- rock-salt ScSb (Fm-3m), at 3 GPa: GGA-PBEsol density of states N(E) averaged over approximately EF ± 0.2 eV 0.183 states/eV per atom, mean carrier speed at the Fermi energy 7.108 10⁵ m/s, polarization-averaged intraband plasma energy 3.207 eV, (ρλ)_avg over directions 34.69 10⁻¹⁶ Ω m²
- HfZr₂C₃ (P3̄m1, trigonal), same cell size and shape as HfTa₂C₃: GGA-PBEsol density of states N(E) averaged over approximately EF ± 0.2 eV 0.137 states/eV per atom, polarization-averaged intraband plasma energy 3.451 eV, basal-plane Drude plasma energy ħω_p 3.437 eV, bare c-axis plasma frequency ωp,c 3.478 eV, (ρλ)_avg over directions 27.84 10⁻¹⁶ Ω m², ρλ perpendicular to the c-axis 28.05 10⁻¹⁶ Ω m²